LAK + Boltzmann transport with a constant mean free path gives OsSi (osmium monosilicide) [Pm-3m] (after r2SCAN structural relaxation) (remark: not checked against measurements) a transverse orbital magnetoresistance Δρ/ρ (averaged over three axes, with field times mean free path at 100 T nm) of 2.3 %, a transverse orbital magnetoresistance Δρ/ρ (averaged over three axes, with field times mean free path at 1000 T nm) of 48 %, a longitudinal orbital magnetoresistance Δρ/ρ (averaged over three axes, with field times mean free path at 100 T nm) of 1.2 % and a longitudinal orbital magnetoresistance Δρ/ρ (averaged over three axes, with field times mean free path at 1000 T nm) of 18 %.

PBEsol + Boltzmann transport with a constant mean free path predicts that CuAu-type NbIr (after r2SCAN structural relaxation) (remark: not checked against measurements; the lattice has imaginary phonons at 295 K in one or more functionals) has a transverse orbital magnetoresistance Δρ/ρ (averaged over three axes, with field times mean free path at 100 T nm) of 0.42 %, a transverse orbital magnetoresistance Δρ/ρ (averaged over three axes, with field times mean free path at 1000 T nm) of 14 %, a longitudinal orbital magnetoresistance Δρ/ρ (averaged over three axes, with field times mean free path at 100 T nm) of 0.17 % and a longitudinal orbital magnetoresistance Δρ/ρ (averaged over three axes, with field times mean free path at 1000 T nm) of 6.2 %.

PBEsol + Boltzmann transport with a constant mean free path gives KAu5 [P6/mmm] (after r2SCAN structural relaxation) (remark: not checked against measurements) a transverse orbital magnetoresistance Δρ/ρ (averaged over three axes, with field times mean free path at 100 T nm) of 2.2 %, a transverse orbital magnetoresistance Δρ/ρ (averaged over three axes, with field times mean free path at 1000 T nm) of 49 %, a longitudinal orbital magnetoresistance Δρ/ρ (averaged over three axes, with field times mean free path at 100 T nm) of 1.0 % and a longitudinal orbital magnetoresistance Δρ/ρ (averaged over three axes, with field times mean free path at 1000 T nm) of 20 %.

r²SCAN with spin–orbit coupling + Boltzmann transport with a constant mean free path gives SrPdSi [P213] (after r2SCAN structural relaxation) (remark: not checked against measurements) a transverse orbital magnetoresistance Δρ/ρ (averaged over three axes, with field times mean free path at 100 T nm) of 1.2 %, a transverse orbital magnetoresistance Δρ/ρ (averaged over three axes, with field times mean free path at 1000 T nm) of 46 %, a longitudinal orbital magnetoresistance Δρ/ρ (averaged over three axes, with field times mean free path at 100 T nm) of 0.33 % and a longitudinal orbital magnetoresistance Δρ/ρ (averaged over three axes, with field times mean free path at 1000 T nm) of 5.0 %.

r²SCAN with spin–orbit coupling + Boltzmann transport with a constant mean free path gives ZrCuSi [Pnma] (r²SCAN meta-GGA geometry, axes labelled c, a, b from longest to shortest) (remark: not checked against measurements) a transverse orbital magnetoresistance Δρ/ρ (averaged over three axes, with field times mean free path at 100 T nm) of 2.3 %, a transverse orbital magnetoresistance Δρ/ρ (averaged over three axes, with field times mean free path at 1000 T nm) of 52 %, a longitudinal orbital magnetoresistance Δρ/ρ (averaged over three axes, with field times mean free path at 100 T nm) of 0.96 % and a longitudinal orbital magnetoresistance Δρ/ρ (averaged over three axes, with field times mean free path at 1000 T nm) of 21 %.

LAK + Boltzmann transport with a constant mean free path gives Nb3Al2C [P4132] (after r2SCAN structural relaxation) (remark: not checked against measurements) a transverse orbital magnetoresistance Δρ/ρ (averaged over three axes, with field times mean free path at 100 T nm) of 3.7 %, a transverse orbital magnetoresistance Δρ/ρ (averaged over three axes, with field times mean free path at 1000 T nm) of 140 %, a longitudinal orbital magnetoresistance Δρ/ρ (averaged over three axes, with field times mean free path at 100 T nm) of 1.4 % and a longitudinal orbital magnetoresistance Δρ/ρ (averaged over three axes, with field times mean free path at 1000 T nm) of 24 %.

r²SCAN + Boltzmann transport with a constant mean free path predicts that CsCl-type LiHg [Pm-3m] (after r2SCAN structural relaxation) (remark: not checked against measurements) has a transverse orbital magnetoresistance Δρ/ρ (averaged over three axes, with field times mean free path at 100 T nm) of 0.39 %, a transverse orbital magnetoresistance Δρ/ρ (averaged over three axes, with field times mean free path at 1000 T nm) of 17 %, a longitudinal orbital magnetoresistance Δρ/ρ (averaged over three axes, with field times mean free path at 100 T nm) of 0.15 % and a longitudinal orbital magnetoresistance Δρ/ρ (averaged over three axes, with field times mean free path at 1000 T nm) of 5.8 %.

HSE06 + Boltzmann transport with a constant mean free path predicts that LuPtIn [P-62m] (after r2SCAN structural relaxation) (remark: not checked against measurements) has a transverse orbital magnetoresistance Δρ/ρ (averaged over three axes, with field times mean free path at 100 T nm) of 3.0 %, a transverse orbital magnetoresistance Δρ/ρ (averaged over three axes, with field times mean free path at 1000 T nm) of 54 %, a longitudinal orbital magnetoresistance Δρ/ρ (averaged over three axes, with field times mean free path at 100 T nm) of 0.97 % and a longitudinal orbital magnetoresistance Δρ/ρ (averaged over three axes, with field times mean free path at 1000 T nm) of 17 %.

LAK + Boltzmann transport with a constant mean free path predicts that Ta5Ni4P4 [I4/m] (after r2SCAN structural relaxation) (remark: not checked against measurements) has a transverse orbital magnetoresistance Δρ/ρ (averaged over three axes, with field times mean free path at 100 T nm) of 2.1 %, a transverse orbital magnetoresistance Δρ/ρ (averaged over three axes, with field times mean free path at 1000 T nm) of 54 %, a longitudinal orbital magnetoresistance Δρ/ρ (averaged over three axes, with field times mean free path at 100 T nm) of 0.95 % and a longitudinal orbital magnetoresistance Δρ/ρ (averaged over three axes, with field times mean free path at 1000 T nm) of 18 %.

r²SCAN + Boltzmann transport with a constant mean free path gives Li2Ca [Fd-3m] (after r2SCAN structural relaxation) (remark: not checked against measurements) a transverse orbital magnetoresistance Δρ/ρ (averaged over three axes, with field times mean free path at 100 T nm) of 3.9 %, a transverse orbital magnetoresistance Δρ/ρ (averaged over three axes, with field times mean free path at 1000 T nm) of 70 %, a longitudinal orbital magnetoresistance Δρ/ρ (averaged over three axes, with field times mean free path at 100 T nm) of 2.4 % and a longitudinal orbital magnetoresistance Δρ/ρ (averaged over three axes, with field times mean free path at 1000 T nm) of 35 %.

HSE06 + Boltzmann transport with a constant mean free path predicts that Ca2AgSi3 [Fmmm] (r2SCAN-relaxed structure, a < b < c) (remark: not checked against measurements) has a transverse orbital magnetoresistance Δρ/ρ (averaged over three axes, with field times mean free path at 100 T nm) of 0.69 %, a transverse orbital magnetoresistance Δρ/ρ (averaged over three axes, with field times mean free path at 1000 T nm) of 33 %, a longitudinal orbital magnetoresistance Δρ/ρ (averaged over three axes, with field times mean free path at 100 T nm) of 0.15 % and a longitudinal orbital magnetoresistance Δρ/ρ (averaged over three axes, with field times mean free path at 1000 T nm) of 2.6 %.

LAK + Boltzmann transport with a constant mean free path predicts that In3S4 [Fd-3m] (after r2SCAN structural relaxation) (remark: not checked against measurements) has a transverse orbital magnetoresistance Δρ/ρ (averaged over three axes, with field times mean free path at 100 T nm) of 0.20 %, a transverse orbital magnetoresistance Δρ/ρ (averaged over three axes, with field times mean free path at 1000 T nm) of 10 %, a longitudinal orbital magnetoresistance Δρ/ρ (averaged over three axes, with field times mean free path at 100 T nm) of 0.16 % and a longitudinal orbital magnetoresistance Δρ/ρ (averaged over three axes, with field times mean free path at 1000 T nm) of 6.8 %.

LAK + Boltzmann transport with a constant mean free path gives ZrNbP [Pnma] (r²SCAN meta-GGA geometry, axes labelled c, a, b from longest to shortest) (remark: not checked against measurements) a transverse orbital magnetoresistance Δρ/ρ (averaged over three axes, with field times mean free path at 100 T nm) of 3.5 %, a transverse orbital magnetoresistance Δρ/ρ (averaged over three axes, with field times mean free path at 1000 T nm) of 96 %, a longitudinal orbital magnetoresistance Δρ/ρ (averaged over three axes, with field times mean free path at 100 T nm) of 1.4 % and a longitudinal orbital magnetoresistance Δρ/ρ (averaged over three axes, with field times mean free path at 1000 T nm) of 24 %.

r²SCAN + Boltzmann transport with a constant mean free path predicts that CdMo6Se8 [R-3] (after r2SCAN structural relaxation) (remark: not checked against measurements) has a transverse orbital magnetoresistance Δρ/ρ (averaged over three axes, with field times mean free path at 100 T nm) of 2.0 %, a transverse orbital magnetoresistance Δρ/ρ (averaged over three axes, with field times mean free path at 1000 T nm) of 55 %, a longitudinal orbital magnetoresistance Δρ/ρ (averaged over three axes, with field times mean free path at 100 T nm) of 1.2 % and a longitudinal orbital magnetoresistance Δρ/ρ (averaged over three axes, with field times mean free path at 1000 T nm) of 27 %.

HSE06 + Boltzmann transport with a constant mean free path gives LuNiPb [P-62m] (after r2SCAN structural relaxation) (remark: not checked against measurements) a transverse orbital magnetoresistance Δρ/ρ (averaged over three axes, with field times mean free path at 100 T nm) of 1.3 %, a transverse orbital magnetoresistance Δρ/ρ (averaged over three axes, with field times mean free path at 1000 T nm) of 38 %, a longitudinal orbital magnetoresistance Δρ/ρ (averaged over three axes, with field times mean free path at 100 T nm) of 0.61 % and a longitudinal orbital magnetoresistance Δρ/ρ (averaged over three axes, with field times mean free path at 1000 T nm) of 15 %.

LAK + Boltzmann transport with a constant mean free path gives LuSn2 [Cmcm] (r²SCAN geometry, c < a < b setting) (remark: not checked against measurements) a transverse orbital magnetoresistance Δρ/ρ (averaged over three axes, with field times mean free path at 100 T nm) of 2.0 %, a transverse orbital magnetoresistance Δρ/ρ (averaged over three axes, with field times mean free path at 1000 T nm) of 46 %, a longitudinal orbital magnetoresistance Δρ/ρ (averaged over three axes, with field times mean free path at 100 T nm) of 1.1 % and a longitudinal orbital magnetoresistance Δρ/ρ (averaged over three axes, with field times mean free path at 1000 T nm) of 22 %.

HSE06 + Boltzmann transport with a constant mean free path gives BaZn2Sn2 [P4/nmm] (r2SCAN structure) (remark: not checked against measurements) a transverse orbital magnetoresistance Δρ/ρ (averaged over three axes, with field times mean free path at 100 T nm) of 4.7 %, a transverse orbital magnetoresistance Δρ/ρ (averaged over three axes, with field times mean free path at 1000 T nm) of 110 %, a longitudinal orbital magnetoresistance Δρ/ρ (averaged over three axes, with field times mean free path at 100 T nm) of 2.4 % and a longitudinal orbital magnetoresistance Δρ/ρ (averaged over three axes, with field times mean free path at 1000 T nm) of 20 %.

r²SCAN with spin–orbit coupling + Boltzmann transport with a constant mean free path gives PdSn [Pnma] (r2SCAN structure, axes b < a < c) (remark: not checked against measurements) a transverse orbital magnetoresistance Δρ/ρ (averaged over three axes, with field times mean free path at 100 T nm) of 1.8 %, a transverse orbital magnetoresistance Δρ/ρ (averaged over three axes, with field times mean free path at 1000 T nm) of 40 %, a longitudinal orbital magnetoresistance Δρ/ρ (averaged over three axes, with field times mean free path at 100 T nm) of 0.46 % and a longitudinal orbital magnetoresistance Δρ/ρ (averaged over three axes, with field times mean free path at 1000 T nm) of 9.3 %.

PBEsol + Boltzmann transport with a constant mean free path gives Lu2Pd2Pb [P4/mbm] (after r2SCAN structural relaxation) (remark: not checked against measurements) a transverse orbital magnetoresistance Δρ/ρ (averaged over three axes, with field times mean free path at 100 T nm) of 1.6 %, a transverse orbital magnetoresistance Δρ/ρ (averaged over three axes, with field times mean free path at 1000 T nm) of 38 %, a longitudinal orbital magnetoresistance Δρ/ρ (averaged over three axes, with field times mean free path at 100 T nm) of 0.63 % and a longitudinal orbital magnetoresistance Δρ/ρ (averaged over three axes, with field times mean free path at 1000 T nm) of 9.8 %.

r²SCAN + Boltzmann transport with a constant mean free path predicts that KAu4In2 [I4/mcm] (after r2SCAN structural relaxation) (remark: not checked against measurements) has a transverse orbital magnetoresistance Δρ/ρ (averaged over three axes, with field times mean free path at 100 T nm) of 7.9 %, a transverse orbital magnetoresistance Δρ/ρ (averaged over three axes, with field times mean free path at 1000 T nm) of 120 %, a longitudinal orbital magnetoresistance Δρ/ρ (averaged over three axes, with field times mean free path at 100 T nm) of 4.6 % and a longitudinal orbital magnetoresistance Δρ/ρ (averaged over three axes, with field times mean free path at 1000 T nm) of 50 %.

HSE06 + Boltzmann transport with a constant mean free path predicts that CaPtAs [I41md] (after r2SCAN structural relaxation) (remark: not checked against measurements) has a transverse orbital magnetoresistance Δρ/ρ (averaged over three axes, with field times mean free path at 100 T nm) of 4.1 %, a transverse orbital magnetoresistance Δρ/ρ (averaged over three axes, with field times mean free path at 1000 T nm) of 79 %, a longitudinal orbital magnetoresistance Δρ/ρ (averaged over three axes, with field times mean free path at 100 T nm) of 1.3 % and a longitudinal orbital magnetoresistance Δρ/ρ (averaged over three axes, with field times mean free path at 1000 T nm) of 14 %.

PBEsol + Boltzmann transport with a constant mean free path predicts that BaAg2Sn2 [I4/mmm] (after r2SCAN structural relaxation) (remark: not checked against measurements) has a transverse orbital magnetoresistance Δρ/ρ (averaged over three axes, with field times mean free path at 100 T nm) of 0.89 %, a transverse orbital magnetoresistance Δρ/ρ (averaged over three axes, with field times mean free path at 1000 T nm) of 27 %, a longitudinal orbital magnetoresistance Δρ/ρ (averaged over three axes, with field times mean free path at 100 T nm) of 0.26 % and a longitudinal orbital magnetoresistance Δρ/ρ (averaged over three axes, with field times mean free path at 1000 T nm) of 8.9 %.

PBEsol + Boltzmann transport with a constant mean free path predicts that BaPtGe3 [I4mm] (r2SCAN structure) (remark: not checked against measurements) has a transverse orbital magnetoresistance Δρ/ρ (averaged over three axes, with field times mean free path at 100 T nm) of 1.6 %, a transverse orbital magnetoresistance Δρ/ρ (averaged over three axes, with field times mean free path at 1000 T nm) of 41 %, a longitudinal orbital magnetoresistance Δρ/ρ (averaged over three axes, with field times mean free path at 100 T nm) of 0.72 % and a longitudinal orbital magnetoresistance Δρ/ρ (averaged over three axes, with field times mean free path at 1000 T nm) of 14 %.

r²SCAN with spin–orbit coupling + Boltzmann transport with a constant mean free path gives KHg [P-1] (r2SCAN-relaxed structure, a < b < c) (remark: not checked against measurements) a transverse orbital magnetoresistance Δρ/ρ (averaged over three axes, with field times mean free path at 100 T nm) of 1.7 %, a transverse orbital magnetoresistance Δρ/ρ (averaged over three axes, with field times mean free path at 1000 T nm) of 46 %, a longitudinal orbital magnetoresistance Δρ/ρ (averaged over three axes, with field times mean free path at 100 T nm) of 0.73 % and a longitudinal orbital magnetoresistance Δρ/ρ (averaged over three axes, with field times mean free path at 1000 T nm) of 16 %.